Within GGA-PBEsol, polar orthorhombic (Pca21) Hf0.5Zr0.5O2 with Y on 6.25% of the cation sites and Ta on 6.25% of the cation sites (stress-free, one quasi-random Hf14Zr14Y2Ta2O64 cell, uniform polarization reversal with oxygen crossing the cation planes, through Pbcm) (remark: the same calculation in r2SCAN+rVV10 missed its lab check; real films switch at far lower fields) is found to have an intrinsic switching field from the maximum slope of the energy path, forward of 16.7 MV/cm and an intrinsic coercive field from the maximum slope of the switching path, backward of 16.7 MV/cm. Within r²SCAN, polar orthorhombic (Pca21) HfO2 with Gd on 3.12% of the cation sites and F on 1.56% of the anion sites (stress-free, one quasi-random Hf31GdO63F cell, uniform polarization reversal with oxygen crossing the cation planes, through Pbcm) (remark: the same calculation in r2SCAN+rVV10 missed its lab check; real films switch at far lower fields) is found to have an intrinsic switching field from the maximum slope of the energy path, forward of 18.0 MV/cm and an intrinsic coercive field from the maximum slope of the switching path, backward of 17.9 MV/cm. Y-substituted wurtzite GaN (33.3% cation-site substitution) ((0001) film at +2% biaxial strain, one quasi-random Ga32Y16N48 cell, uniform polarization reversal through the layered hexagonal structure) was studied in r2SCAN+rVV10 (remark: this method missed its lab check; real films switch at far lower fields), where its intrinsic switching field from the maximum slope of the energy path, forward equals 23.5 MV/cm and its intrinsic coercive field from the maximum slope of the switching path, backward equals 23.6 MV/cm. Within r2SCAN+rVV10, wurtzite Al0.67Sc0.33N with Be on 8.33% of the cation sites and O on 8.33% of the anion sites (stress-free, one quasi-random Al28Sc16Be4N44O4 cell, uniform polarization reversal through the layered hexagonal structure) (remark: this method missed its lab check; real films switch at far lower fields) is found to have an intrinsic switching field from the maximum slope of the energy path, forward of 11.5 MV/cm and an intrinsic coercive field from the maximum slope of the switching path, backward of 12.4 MV/cm. wurtzite AlN with Sc on 8.33% of the cation sites ((0001) film at +1% biaxial strain, one quasi-random Al44Sc4N48 cell, uniform polarization reversal through the layered hexagonal structure) was studied in LDA (remark: the same calculation in r2SCAN+rVV10 missed its lab check; real films switch at far lower fields), where its intrinsic switching field from the maximum slope of the energy path, forward equals 27.5 MV/cm and its intrinsic coercive field from the maximum slope of the switching path, backward equals 27.7 MV/cm. Within GGA-PBEsol, polar orthorhombic (Pca21) Hf0.5Zr0.5O2 with Mg on 3.12% of the cation sites and compensating vacancies on 1.56% of the O sites ((111) film at 0% biaxial strain, one quasi-random Zr16Hf15MgO63 cell, uniform polarization reversal with the polar and spacer layers swapping roles) (remark: the same calculation in r2SCAN+rVV10 missed its lab check; real films switch at far lower fields) is found to have an intrinsic switching field from the maximum slope of the energy path, forward of 11.5 MV/cm and an intrinsic coercive field from the maximum slope of the switching path, backward of 10.1 MV/cm. wurtzite-phase GaN (stress-free, uniform polarization reversal through the layered hexagonal structure) was studied in GGA-PBEsol (remark: the same calculation in r2SCAN+rVV10 missed its lab check; real films switch at far lower fields), where its intrinsic switching field from the maximum slope of the energy path, forward equals 39.2 MV/cm and its intrinsic coercive field from the maximum slope of the switching path, backward equals 39.4 MV/cm. Within GGA-PBEsol, 12.5% Ce-substituted polar orthorhombic ZrO2 (space group Pca21), clustered dopant configuration (stress-free, Zr28Ce4O64 cell, uniform polarization reversal through the tetragonal structure) (remark: the same calculation in r2SCAN+rVV10 missed its lab check; real films switch at far lower fields) is found to have an intrinsic switching field from the maximum slope of the energy path, forward of 6.3 MV/cm and an intrinsic coercive field from the maximum slope of the switching path, backward of 6.4 MV/cm. ZrO2:Mg (Pca2₁, 3.12% cation-site substitution, 1.56% of O sites vacant for charge balance) ((111) film at -2% biaxial strain, one quasi-random Zr31MgO63 cell, uniform polarization reversal with oxygen crossing the cation planes, through Pbcm) was studied in LDA (remark: the same calculation in r2SCAN+rVV10 missed its lab check; real films switch at far lower fields), where its intrinsic switching field from the maximum slope of the energy path, forward equals 13.5 MV/cm and its intrinsic coercive field from the maximum slope of the switching path, backward equals 13.6 MV/cm. In-substituted wurtzite GaN (33.3% cation-site substitution) ((0001) film at -1% biaxial strain, one quasi-random Ga32In16N48 cell, uniform polarization reversal through the layered hexagonal structure) was studied in r2SCAN+rVV10 (remark: this method missed its lab check; real films switch at far lower fields), where its intrinsic switching field from the maximum slope of the energy path, forward equals 45.1 MV/cm and its intrinsic coercive field from the maximum slope of the switching path, backward equals 45.3 MV/cm. polar orthorhombic (Pca21) Hf0.5Zr0.5O2 with Y on 12.5% of the cation sites and Ta on 12.5% of the cation sites (stress-free, one quasi-random Hf12Zr12Y4Ta4O64 cell, uniform polarization reversal through the tetragonal structure) was studied in LDA (remark: the same calculation in r2SCAN+rVV10 missed its lab check; real films switch at far lower fields), where its intrinsic switching field from the maximum slope of the energy path, forward equals 11.1 MV/cm and its intrinsic coercive field from the maximum slope of the switching path, backward equals 11.7 MV/cm. Within r2SCAN+rVV10, Hf0.5Zr0.5O2 in space group Pca2₁ (No. 29) ((111) film at -3% biaxial strain, one quasi-random Hf16Zr16O64 cell, uniform polarization reversal with oxygen crossing the cation planes, through Pbcm) (remark: this method missed its lab check; real films switch at far lower fields) is found to have an intrinsic switching field from the maximum slope of the energy path, forward of 15.9 MV/cm and an intrinsic coercive field from the maximum slope of the switching path, backward of 15.6 MV/cm. polar orthorhombic (Pca21) ZrO2 with Ti on 6.25% of the cation sites ((001) film at -3% biaxial strain, one quasi-random Zr30Ti2O64 cell, uniform polarization reversal with oxygen crossing the cation planes, through Pbcm) was studied in r2SCAN+rVV10 (remark: this method missed its lab check; real films switch at far lower fields), where its intrinsic switching field from the maximum slope of the energy path, forward equals 12.7 MV/cm and its intrinsic coercive field from the maximum slope of the switching path, backward equals 12.8 MV/cm. polar orthorhombic (Pca21) HfO2 with Ti on 6.25% of the cation sites ((111) film at -3% biaxial strain, one quasi-random Hf30Ti2O64 cell, uniform polarization reversal through the tetragonal structure) was studied in GGA-PBEsol (remark: the same calculation in r2SCAN+rVV10 missed its lab check; real films switch at far lower fields), where its intrinsic switching field from the maximum slope of the energy path, forward equals 10.7 MV/cm and its intrinsic coercive field from the maximum slope of the switching path, backward equals 13.4 MV/cm. Within LDA, polar orthorhombic (Pca21) HfO2 with Al on 6.25% of the cation sites and Nb on 6.25% of the cation sites (stress-free, one quasi-random Hf28Al2Nb2O64 cell, uniform polarization reversal with oxygen crossing the cation planes, through Pbcm) (remark: the same calculation in r2SCAN+rVV10 missed its lab check; real films switch at far lower fields) is found to have an intrinsic switching field from the maximum slope of the energy path, forward of 16.6 MV/cm and an intrinsic coercive field from the maximum slope of the switching path, backward of 15.9 MV/cm. Nd-substituted wurtzite AlN (8.33% cation-site substitution) (stress-free, one quasi-random Al44Nd4N48 cell, uniform polarization reversal through the layered hexagonal structure) was studied in LDA (remark: the same calculation in r2SCAN+rVV10 missed its lab check; real films switch at far lower fields), where its intrinsic switching field from the maximum slope of the energy path, forward equals 27.7 MV/cm and its intrinsic coercive field from the maximum slope of the switching path, backward equals 27.4 MV/cm.